First-principles data

An H atom (neighbours Zn at 1.68 Å (which has 4 O), Zn at 1.73 Å (4 O); nearest O at 2.52 and 2.59 Å) at interstitial H (charge -1; as H on metal; nearest metals Zn at 1.7 Å, Zn at 1.7 Å, Ga at 2.6 Å, Ga at 3.0 Å and Zn at 3.4 Å) in a-Ga-Zn-O (cation ratio Ga:Zn = 1:1) was studied in HSE06 on r2SCAN geometries (remark: such values missed their lab check, which had only other elements; a learned potential made the glass; the structure isn't a minimum in HSE06; usually not the lowest form at this charge; the sign means little, as η is near 1), where its nuclear quadrupole coupling constant C_Q of ²H equals -0.037 MHz and its quadrupolar asymmetry equals 0.93.

The reaction O-H* + O-AlMe2* → (O)2AlMe* + CH4 (later ligand exchange; following O-H* + AlMe3 → O-AlMe2* + CH4; the grafted Al is bonded to one O and one OH of the surface) on hydroxylated (0001) surface of α-Al2O3 with a bridging OH density of 15.3 nm⁻² (lateral cell area of 1.37 nm²) was studied in ωB97M-V//r2SCAN+rVV10 (remark: not checked against measurements), where its reaction energy to separated products at the most favorable site found equals -1.61 eV.

CH3CCH adsorbed on Al-terminated D023-ZrAl3(110) was studied in optB88-vdW//rev-vdW-DF2 (remark: the same calculation in rev-vdW-DF2 missed its lab check on binding energies), where its adsorption Gibbs free energy ΔG_ads(T, p) at T = 200 °C and p = 10 Pa, harmonic approximation equals -1.03 eV, its adsorption Gibbs free energy ΔG_ads(T, p) at T = 300 °C and p = 10 Pa, harmonic approximation equals -0.76 eV and its adsorption Gibbs free energy ΔG_ads(T, p) at T = 400 °C and p = 10 Pa, harmonic approximation equals -0.50 eV.

The recoil ejection of H2O from the surface of SiO2 α-quartz (0001) with 9.7 Q2 silanols per nm², subsequently modified by adding 1.4 HF per nm² (centre-of-mass kick of H2O away from the surface along its normal, H2O not covalently bonded, H uppermost, 1.44 nm² cell, 0 K) was studied in r²SCAN (remark: not checked against measurements), where its unrelaxed removal energy of neutral H2O (all atoms fixed) equals 0.75 eV.

A Si-on-Hf substitution neighboring a Ba-on-Hf substitution (Si_Hf–Ba_Hf) in baddeleyite-type hafnium(IV) oxide (charge -2, atom: Si with 5 O at 1.65 to 1.89 Å, part of the defect) was studied in PBEsol ΔSCF on r2SCAN geometries (remark: such values missed their lab check; the frozen core may make Si's shifts 10 to 20% too large), where its Si 2p core-level binding energy shift relative to substitutional Si on the Hf site in charge state 0 equals -0.45 eV.

the breaking of the Si-O bond in a cluster model of SiO2, SiF3-OSiH3, on reaction with OH⁻ in the aqueous phase (microsolvated by 2 extra waters, 1 mol/L etchant, associative route) was studied in ωB97M-V/SMD//B3LYP-D4 (remark: this method missed its lab check), where its relative Gibbs energy of the pre-reactive complex (25 °C, separated reactants as zero) equals 30.0 kJ mol⁻¹, its Gibbs energy change from the separated reactants to the first intermediate (adduct) at 25 °C equals -89.8 kJ mol⁻¹, its Gibbs energy at 25 °C of the second transition state, where the silicon–oxygen bond forms, referenced to infinitely separated reactants equals -60.4 kJ mol⁻¹, its relative Gibbs energy of the adduct INT2 (25 °C, separated reactants as zero) equals -60.6 kJ mol⁻¹, its relative Gibbs energy of transition state 3 (Si-O cleavage and 2 H transfers, separated reactants = 0, 25 °C) equals -17.7 kJ mol⁻¹ and its Gibbs free energy of the product complex relative to the separated reactants at 25 °C equals -87.6 kJ mol⁻¹.

The ligand transfer F* + SiF2Cl2 → Cl* + SiF3Cl, which hands Cl to a top La atom (originally bonded to 9 F) on LaF3(0001) (1.33 nm² cell) was studied in r2SCAN+rVV10 (remark: this method missed its lab check on barriers; a higher saddle may lie on the way; other bonds change too; the saddle covers only part of the step), where its barrier for the reverse step, starting from the adsorbed products equals 0.83 eV.

The band of the C-C stretch of CH bonded to two C and Co (mixed with the bend of CH bonded to two C and Co; the higher in wavenumber of 2 such; 2 modes per cell) at the reacting site after the step CoCp(CO)2 → Co(C5H5)(CO)* + CO* on bare rhodium (111) substrate (A_cell = 1.0 nm²) was studied in GGA-PBEsol (remark: not checked against measurements; the product may have lower forms), where its I_IR per cell (E ⊥ surface) equals 0.0 km/mol.

an unsupported 6-cation-layer Hf0.5Zr0.5O2 (001) slab cleaved from the monoclinic P21/c phase (2×1 cell with Hf and Zr in alternating planes, unpassivated surfaces, 1 Be replacing Hf and 1 O vacancy per 53-Å² cell, dopants in the outer cation layer at the side with the lower vacuum level before doping) was studied in PBEsol on r2SCAN+rVV10 geometries (remark: not checked against measurements), where its energy of solution per Be ion, wurtzite BeO taken up, monoclinic HfO2 given off equals 0.467 eV per Be and its doping-induced change in the vacuum-level step (face with the higher undoped vacuum level minus face with the lower) equals 0.23 eV.

Randomly placed interstitial C atoms in NiSi (Pnma) (3.1 per 100 lattice sites, begun on the site that a learned potential chose) was studied in LDA on PBEsol geometries (remark: the interstitials may not be on their most stable site; many defects may have changed form on relaxing), where its energy change per interstitial when started instead from the DFT-search site equals -0.14 eV.

Within LC-ωPBE-D3(BJ)/SMD//B3LYP-D4, the breaking of the Ge-O bond by HCl(aq) in germanium silicate modeled as the cluster GeF3-OSi(OH)3 (3 additional explicit water molecules, 1 M preassociated etchant, associative pathway) (remark: this method missed its lab check) is found to have a ΔG(TS5, Ge-O breaking) at 25 °C relative to separated reactants of -7.2 kJ mol⁻¹ and a Gibbs free energy of the product complex relative to the separated reactants at 25 °C of -38.5 kJ mol⁻¹.

chlorine interstitial (Cl_i) in amorphous In-Ga oxide with In:Ga = 1:2 was studied in DD-PBE0 (remark: a learned potential made the glass; not checked against measurements; a lower hop is often missed; one hop doesn't show how mobile it is), where its site-to-site σ of the lowest single-hop barrier, Cl moving in charge state -1 equals 0.55 eV.

Within transition-state theory with Eckart tunneling on r2SCAN-D4//ωB97X-D3(BJ) (ωB97X-V for some structures), MoF5 + SiH2Cl2 → MoHF4 + SiHCl2F (gas-phase ligand exchange) (remark: not checked against measurements) is found to have a log10 k at 100 °C (high-pressure limit, k in cm³ molecule⁻¹ s⁻¹) of -19.8, a log10 k at 200 °C (high-pressure limit, k in cm³ molecule⁻¹ s⁻¹) of -18.9, a log10 k at 300 °C (high-pressure limit, k in cm³ molecule⁻¹ s⁻¹) of -18.2 and a log10 k at 400 °C (high-pressure limit, k in cm³ molecule⁻¹ s⁻¹) of -17.7.

Within LAK on r2SCAN geometries, an O atom (bonded to 1 In and 2 Ga at 1.81 to 2.18 Å) in a-In–Ga–Zn–O with cation ratio In:Ga:Zn = 1:2:1 (quenched structure 6, no defects) (remark: such values missed their lab check; a learned potential made the glass) is found to have a NQCC C_Q for ¹⁷O of 4.46 MHz.

the dissociation of adsorbed Al(C2H5)3Cl into adsorbed Al(C2H5)2Cl and C2H5 on the Al-terminated NiAl(100) surface was studied in rev-vdW-DF2 (remark: this method puts whole depositions too far uphill), where its reaction energy relative to isolated adsorbed species, without coadsorbate interactions equals -0.91 eV.

Within harmonic transition-state theory on rev-vdW-DF2, the reaction CH3CH2I* → C2H5* + I* on Ru(0001) precovered with 2.5 acac per nm² (1.59 nm² cell, acac: acetylacetonate) (remark: this method missed its lab check on clean surfaces' barriers) is found to have a decadic logarithm of the forward rate coefficient in s⁻¹ at 200 °C of 9.0, a decadic logarithm of the forward rate coefficient in s⁻¹ at 300 °C of 9.7, a decadic logarithm of the forward rate coefficient in s⁻¹ at 400 °C of 10.2 and a log10 of the reverse rate coefficient in s⁻¹ per surface site at 300 °C, for unit coverages of the reacting species of 3.1.

Within LAK on r2SCAN geometries, a Zn atom (bonded to 4 O; 3.10 Å from the defect) at an O vacancy (charge +2; the missing O was bonded to 1 In and 2 Ga; nearest metals Ga at 1.7 Å, Ga at 2.2 Å, In at 2.3 Å, Zn at 3.1 Å and In at 3.3 Å) in a-In–Ga–Zn–O with cation ratio In:Ga:Zn = 2:1:1 (remark: such values missed their lab check; a learned potential made the glass; includes a lasting rearrangement of the glass) is found to have a ⁶⁷Zn C_Q of 46.5 MHz.

An O atom (bonded to 2 In and 1 Ga; 3.94 Å from the defect) at an O vacancy (charge 0; the missing O was bonded to 2 In and 2 Ga; nearest metals Ga at 1.8 Å, In at 1.9 Å, Ga at 2.4 Å, In at 2.6 Å and Ga at 3.4 Å) in a-InGaZnO4 (low density, 5.53 g/cc) was studied in r²SCAN (remark: such values missed their lab check; a learned potential made the glass), where its NQCC C_Q for ¹⁷O equals 5.17 MHz and its quadrupolar asymmetry equals 0.35.

Within r²SCAN, a vacancy on the N sublattice neighboring a B-on-Al substitution (V_N–B_Al) in 2H-aluminium nitride (spin state with total moment 0 μB for defect charge +1 and 1 μB for defect charge 0) (remark: this method missed its lab check) is found to have a trap level E_t − E_v (+/0) of 3.97 eV and a trap depth E_c − E_t (+/0) of 0.94 eV.

Within r²SCAN, antipolar orthorhombic (Pbca) HfO2 co-doped with 6.25 cat.% La and 6.25 cat.% Nb (epitaxially strained to the (001) plane of the polar phase at -2% biaxial strain, in its own lowest-energy orientation, single Hf28La2Nb2O64 SQS) (remark: not checked against measurements) is found to have a shortest edge length of the pseudo-cubic unit cell of 4.969 Å, an intermediate-length cell edge in the pseudocubic setting of 5.171 Å and a longest cell edge in the pseudocubic setting of 5.258 Å.

Within r2SCAN+rVV10, one H2O molecule in LaAlO3 with an amorphous structure (most stable site in a single supercell, center 2.41 Å from the nearest unperturbed host atom, shortest guest–host distance d(H–O) = 1.53 Å, static) (remark: a learned potential made the glass; for the intact gas, which may also react with the glass) is found to have a sum of the net Bader charges of the molecule's atoms of -0.06 e, a maximum bond length in the molecule of 1.020 Å, a maximum host-atom displacement of 0.50 Å and an energy cost of deforming the glass of 0.35 eV.

Within r²SCAN, polar orthorhombic (Pca21) HfO2 with Sc on 9.38% of the cation sites and V on 9.38% of the cation sites (stress-free, one quasi-random Hf26Sc3V3O64 cell, single domain, axis 1 the long one and 3 along the polarization as counted from fluorite) (remark: not checked against measurements) is found to have a C44 of 78 GPa, a C55 of 44 GPa and a C66 of 71 GPa.

a dangling bond on an As atom bonded to two Ga and one Al, close to the interface of As-terminated GaAs(001) with Al2O3 (1.0 Å into the GaAs from interface 2, the lower As-terminated (001) face of GaAs against Al2O3, total charge 0, reaction: As• + NH3 → As-NH2 + H) was studied in r2SCAN+rVV10 (remark: one path at one site in one model; the released atom ends up bonded, not free; not checked against measurements), where its forward activation energy equals 1.37 eV, its back-reaction barrier, E_b,rev equals 1.45 eV and its energy of reaction (final minus initial state) equals -0.08 eV.

Within HSE06 on r2SCAN geometries, an O atom (bonded to 4 Zn; 3.15 Å from the defect) at an O vacancy (charge +2; the missing O was bonded to 5 Zn; nearest metals Zn at 2.3 Å, Zn at 2.3 Å, Zn at 2.4 Å, Zn at 2.6 Å and Zn at 2.7 Å) in amorphous Ga-Zn oxide (Ga:Zn = 1:5) (remark: such values missed their lab check; a learned potential made the glass; includes a lasting rearrangement of the glass) is found to have a NQCC C_Q for ¹⁷O of -2.84 MHz.